DFT results

crystal	symmetry	case	theory	remark	result
NaSnF₂Br	No. 11	(010) facet, film thickness 6.1 Å	DFT-PBEsol	-	mean distance to the nearest neighbour 2.288 Å; distance between the film's outermost nuclei 4.114 Å; shortest distance between two atoms 2.104 Å
LaAgOSe	P4/nmm	(100) surface, 4.1 Å film	vdW-DF2	-	calculated smallest direct gap 0.935 eV
KLiCrO₄	No. 82	substitutional tantalum on the chromium site, 1-in-4 replacement	r2SCAN+rVV10	doubtful: the cell's symmetry or starting geometry may have kept it from a lower structure	largest spin moment on one atom 0.234 μB
ScNiP	Pnma	-	WC	doubtful: it includes the strain energy of another functional's geometry	formation energy -1.31 eV per atom
In₄GaAs₅	No. 119	-	MACE-MPA-0 (machine-learned potential)	-	formation energy -0.26 eV per atom
HgGeS	No. 156	-	DFT (r2SCAN)	-	formation energy -0.14 eV per atom
CoAgCu₄	No. 99	(110) facet, film thickness 5.5 Å	DFT (r2SCAN)	-	calculated band gap 0.00 eV
Mg₂Hf₂Pt₃	No. 160	-	r2SCAN+SOC	-	density of states within about 0.4 eV of the Fermi level 0.295 states/eV per atom
Zr₂VAl₃	No. 166	neutral zirconium vacancy defect, vs. pure elements, 24 atoms/cell	DFT (r2SCAN)	doubtful	formation energy 2.63 eV
ZrFeSb	No. 186	(112̄0) facet, film thickness 4.3 Å	DFT-PBEsol	-	mean distance to the nearest neighbour 2.633 Å; distance between the film's outermost nuclei 2.979 Å; shortest distance between two atoms 2.593 Å
CaBiO₂Cl	No. 11	(010) facet, film thickness 10.2 Å	hybrid DFT (HSE06)	-	calculated band gap 4.22 eV
NaYCoWO₆	No. 4	neutral yttrium vacancy defect, supercell of 40 atoms	hybrid DFT (HSE06)	-	calculated gap between filled and empty levels 1.444 eV; net spin moment of the cell 15 μB; largest spin moment on one atom 3.161 μB
Pt3Al	I4/mcm	-	r2SCAN+SOC	-	density of states within about 0.4 eV of the Fermi level 0.498 states/eV per atom
Ca₃LaPd₄	No. 123	substitutional barium on the lanthanum site, 1-in-4 replacement	DFT-PBEsol	doubtful	density of states within about 0.4 eV of the Fermi level 0.355 states/eV per atom
Ba8Sb5Te	I-4	neutral Sb vacancy (site 2 of 2), 28-atom cell	HISS	doubtful: the average over energy may be far from the value at the Fermi level itself, and can even change the other way	density of states within about 0.4 eV of the Fermi level 0.099 states/eV per atom
LaRh₄Hg	No. 216	-	MACE-MPA-0 (machine-learned potential)	-	shear modulus (Hill average) 36.26 GPa; Young's modulus (Hill average) 99.42 GPa; elastic constant C11 169.7 GPa; elastic constant C12 107.7 GPa; elastic constant C44 40.30 GPa; highest zone-centre vibration of the computed cell 223.5 cm⁻¹
HfNbNiSi₂	No. 12	substitutional cobalt on the nickel site, 1-in-6 replacement	HISS	-	density of states within about 0.4 eV of the Fermi level 0.339 states/eV per atom
CuInSTe	No. 9	-	DFT-PBEsol	-	formation energy -0.35 eV per atom
SrCu2GeS4	P3221	neutral S vacancy (site 2 of 2), 24-atom cell, from the pure elements	DFT-PBEsol	-	formation energy 2.07 eV
KHgC₂N₂I	No. 63	substitutional rubidium on the potassium site, 1-in-6 replacement	N12	doubtful: it includes the strain energy of another functional's geometry	substitution energy -0.10 eV
CaZnSbH	R-3m	(11-20) surface, 10.8 Å film	optB88-vdW	doubtful: it includes the strain energy of another functional's geometry	surface energy 0.66 J/m²
LaNiGe3	I4mm	Al substituting for Ge (5-fold site), 1 in 15	optB86b-vdW	doubtful: it includes the strain energy of another functional's geometry	substitution energy 0.05 eV
wolframite-type InVO₄	No. 13	substitutional phosphorus on the oxygen site (2-fold site), 12.5% P-doped	mBJ	-	net spin moment of the cell 1 μB; largest spin moment on one atom 0.887 μB
Sc₈Te₃S	No. 107	-	PET-MAD-S 1.6 (machine-learned potential)	-	elastic Debye temperature 277.4 K